{"compound": "K2MoO4", "space_group": "C2/m", "method": "r²SCAN", "mean net atomic charge of K from Bader analysis [e]": 0.88, "mean net atomic charge of Mo from Bader analysis [e]": 2.66, "mean net atomic charge of O from Bader analysis [e]": -1.10}
{"compound": "AlFeU", "space_group": "#38", "method": "r²SCAN", "mean net atomic charge of U from Bader analysis [e]": 0.85, "mean net atomic charge of Fe from Bader analysis [e]": -1.59, "mean net atomic charge of Al from Bader analysis [e]": 0.74}